## Zn_3 cluster on Ru(0001) fully covered with H occupying the fcc hollow sites, lowest-energy 3D or upright configuration
r2SCAN+rVV10 results
shortest Zn-Zn bond length in the cluster: 2.37 Å
shortest interatomic distance to H in the surface: 1.93 Å
cluster charge by Bader (QTAIM) partitioning: 0.84 e
μ_spin(cluster), Hirshfeld: 0.0 Bohr magnetons
cluster adhesion energy referenced to the unrelaxed gas-phase cluster in its supported shape (positive means bound): 3.19 eV